{"compound": "TiRh2Ni", "space_group": "P4/mmm", "system": "Fe substituting for Ni, 1 in 8", "method": "r²SCAN", "remark": "doubtful", "lattice constant a [Å]": 3.856, "lattice constant c [Å]": 3.561, "mean distance from the doped site to its 12 nearest neighbours [Å]": 2.682, "change in volume per atom [%]": 0.811}
{"compound": "BiSb3S6", "space_group": "P2_1/m, no. 11", "system": "mercury substituting for antimony (site 1 of 3), 1 in 12", "method": "r²SCAN", "lattice constant a [Å]": 11.60, "lattice constant b [Å]": 3.885, "lattice constant c [Å]": 11.80, "mean distance from the doped site to its 3 nearest neighbours [Å]": 2.469, "change in volume per atom [%]": 0.076}
{"compound": "Os-Ga compound OsGa2", "space_group": "Fddd, no. 70", "method": "r²SCAN", "lattice constant a [Å]": 4.718, "lattice constant b [Å]": 8.257, "lattice constant c [Å]": 8.706}
{"compound": "face-centered cubic Au", "system": "substitutional silicon impurity, 1 in 27", "method": "r²SCAN", "lattice constant a [Å]": 4.119, "mean distance from the doped site to its 12 nearest neighbours [Å]": 2.882, "change in volume per atom [%]": -0.292}